- loss of one H atom from adsorbed CH3CH(CH3)OH to the Ru(0001) surface, leaving CH3C(CH3)OH* and H*, at a CO precoverage of 9.8 per nm², periodic surface cell of 1.02 square nanometres: r²SCAN+rVV10//rev-vdW-DF2 (remark: the same calculation in rev-vdW-DF2 missed its lab check on clean surfaces' barriers; the barrier may be too high, as the path starts above the reactants' lowest state; the barrier may be too low, as DFT didn't follow the whole path) E_TS − E_IS, with the adsorbed reactant as initial state 1.12 eV
- HCOOH* → COOH* + H* on Rh(100): r²SCAN+rVV10//rev-vdW-DF2 (remark: the same calculation in rev-vdW-DF2 missed its lab check) E_TS − E_IS, with the adsorbed reactant as initial state 0.07 eV, E_TS relative to the gas-phase reactant -0.90 eV